Calculated properties

We ran r2SCAN+rVV10 on the reaction Si-O + H2 → Si-H + H-O of one molecule with one Si-O bond in a-ZrSiO4 (at one 1.67 Å bond picked for a low product, with the attacked Si bonded to 4 O, and the leaving O to 1 Si and 2 Zr at angles of 98° and 105° to the bond, at the transition state) (remark: a learned potential made the glass) and found that its imaginary frequency ω_i of the unstable mode in an otherwise rigid glass is 517 1/cm, its leaving-group distance d(Si–O_lg) at the attacked Si is 2.37 angstrom, its Si(attacked)–H(attacking, from the molecule) distance is 1.76 angstrom, its distance d(H–H) between the molecule's attacking atom and the atom being transferred is 0.84 angstrom and its internuclear distance r from the migrating H to the leaving-group O is 1.56 angstrom. When the reaction S-S + NH3 → S-NH2 + H-S of one molecule with one S-S bond in a-GeS2 (at one 2.02 Å bond picked as typical, with the attacked S bonded to 1 S and 1 Ge, and the leaving S to 1 S and 1 Ge at an angle of 105° to the bond, at the transition state) is calculated with r2SCAN+rVV10 (remark: a learned potential made the glass; the highest of 2 saddles), the imaginary frequency ω_i of the unstable mode in an otherwise rigid glass is 1045 1/cm, the distance d between the S at the site of attack and the leaving S is 2.08 angstrom, the S(attacked)–N(molecule) distance is 1.81 angstrom, the interatomic distance between the reacting molecule's N and the migrating H is 1.58 angstrom and the internuclear distance r from the migrating H to the leaving-group S is 1.50 angstrom.